Computed values

[r2SCAN molecular dynamics] clean (110) surface of copper, recoil ejection of Cu from the surface, kick 25° from the outward normal at a random open azimuth to the Cu atom, which has 7 Cu-Cu bonds to the surface and is outermost, 0.72 nm² cell at 0 K, one trajectory after a recoil of 6.516 eV: force pulling the Cu back (at 13.26 fs) = 1.28 eV/Å, force pulling the Cu back (at 26.16 fs) = 1.62 eV/Å, force pulling the Cu back (at 42.32 fs) = 1.82 eV/Å, force pulling the Cu back (at 57.3 fs) = 1.45 eV/Å, force pulling the Cu back (at 78.98 fs) = 1.37 eV/Å, force pulling the Cu back (at 102.49 fs) = 1.14 eV/Å